## chain-C6 adsorbed on Si-terminated TaSi2(10-12), chain-C6: a chain of bare carbon atoms
optB88-vdW//rev-vdW-DF2 results
remark: the same calculation in rev-vdW-DF2 missed its lab check
formation energy (reference species: CH₄(g), H₂(g)): 8.77 eV

## substitutional F at the O site in a-InGaZnO with In:Ga:Zn = 4:2:3, E_F at CBM, vs. ½F₂ and ½O₂, original O-site coordination: 1 Zn (2.08 Å) + 3 In (2.11, 2.18, 2.21 Å)
HSE06 (relaxed in HSE06) results
remark: a learned potential made the glass; not checked against measurements; one site in one model
energy required to form the defect in charge state +1: -1.08 eV
energy required to form the defect in charge state -1: 0.74 eV